First-principles data

With r2SCAN + Kubo-Greenwood on PBEsol geometries, we obtain for H atoms randomly occupying interstitial sites in Ti (No. 194) (6.2 defects per 100 lattice sites, static lattice, directionally averaged) (remark: not checked against measurements; the extrapolation to zero broadening is over 20% unsure; may be somewhat high, as the method gives the perfect crystal a resistivity too) a residual resistivity of 26.2 μΩ cm and a residual resistivity per defect concentration of 4.2 μΩ cm per % of sites.

With PBEsol + Kubo-Greenwood, we obtain for randomly placed W atoms on Al sites in Al5W (P6322) (6.2 per 100 lattice sites, or 8% of the Al sites, atoms at rest, averaged over directions) (remark: not checked against measurements) a residual resistivity of 238 μΩ cm and a residual resistivity per defect concentration of 38 μΩ cm per % of sites.

With LDA + Kubo-Greenwood on PBEsol geometries, we obtain for randomly placed Al vacancies in Al3Sc (Pm-3m) (2.9 per 100 lattice sites, or 4% of the Al sites, atoms at rest, averaged over directions) (remark: not checked against measurements) a residual resistivity of 29.9 μΩ cm and a residual resistivity per defect concentration of 10 μΩ cm per % of sites.

With LDA + Kubo-Greenwood on PBEsol geometries, we obtain for randomly placed Ti atoms on Hf sites in HfN (Fm-3m) (12.0 per 100 lattice sites, or 24% of the Hf sites, atoms at rest, averaged over directions) (remark: not checked against measurements; the extrapolation to zero broadening is over 20% unsure) a residual resistivity of 8.9 μΩ cm and a residual resistivity per defect concentration of 0.74 μΩ cm per % of sites.

With r2SCAN + Kubo-Greenwood on PBEsol geometries, we obtain for O atoms randomly occupying interstitial sites in IrSi (No. 62) (12.0 defects per 100 lattice sites, static lattice, directionally averaged) (remark: not checked against measurements; the true value may be far higher, owing to localization; part may come from the host's own distortion; a cell changed shape, which a film might not allow) a residual resistivity of 473 μΩ cm and a residual resistivity per defect concentration of 39 μΩ cm per % of sites.

With PBEsol + Kubo-Greenwood, we obtain for randomly distributed substitutional Si on Ti sites in TiSi2 (No. 63) (6.1 defects per 100 lattice sites, i.e. 18% of the Ti sublattice, static lattice, directionally averaged) (remark: not checked against measurements; many defects may have changed form on relaxing) a residual resistivity of 141 μΩ cm and a residual resistivity per defect concentration of 23 μΩ cm per % of sites.

With LDA + Kubo-Greenwood on PBEsol geometries, we obtain for randomly located cobalt vacancy defects (V_Co) in CoSi2 (No. 225) (5.8 defects per 100 lattice sites, i.e. 17% of the Co sublattice, static lattice, directionally averaged) (remark: not checked against measurements) a residual resistivity of 51.4 μΩ cm and a residual resistivity per defect concentration of 8.9 μΩ cm per % of sites.

With r2SCAN + Kubo-Greenwood on PBEsol geometries, we obtain for randomly distributed substitutional Si on Ni sites in NiSi (No. 62) (3.1 defects per 100 lattice sites, i.e. 6% of the Ni sublattice, static lattice, directionally averaged) (remark: not checked against measurements; a cell changed shape, which a film might not allow) a residual resistivity of 44.6 μΩ cm and a residual resistivity per defect concentration of 14 μΩ cm per % of sites.

Calculations on randomly distributed substitutional Ir on Al sites in IrAl (No. 221) (11.8 defects per 100 lattice sites, i.e. 24% of the Al sublattice, static lattice, directionally averaged) with LDA + Kubo-Greenwood on PBEsol geometries (remark: not checked against measurements; spin-orbit coupling, which is left out, would probably raise it; a cell changed shape, which a film might not allow) yield a residual resistivity of 187 μΩ cm and a residual resistivity per defect concentration of 16 μΩ cm per % of sites.

Calculations on N atoms randomly occupying interstitial sites in NiSi2 (No. 225) (2.9 defects per 100 lattice sites, static lattice, directionally averaged) with PBEsol + Kubo-Greenwood (remark: not checked against measurements; over 15% unsure, as the sampled cells differ) yield a residual resistivity of 57.0 μΩ cm and a residual resistivity per defect concentration of 20 μΩ cm per % of sites.

Calculations on N atoms randomly occupying interstitial sites in RhAl (No. 221) (6.1 defects per 100 lattice sites, static lattice, directionally averaged) with PBEsol + Kubo-Greenwood (remark: not checked against measurements; a cell changed shape, which a film might not allow; not fully relaxed) yield a residual resistivity of 175 μΩ cm and a residual resistivity per defect concentration of 29 μΩ cm per % of sites.

With PBEsol + Kubo-Greenwood, we obtain for a-Ta36Si54N10 (static configuration from a melt quench) (remark: the same calculation in r2SCAN missed its lab check on glasses; such Si-rich glasses come out far too low; a learned potential made the glass) a residual resistivity of 182 μΩ cm.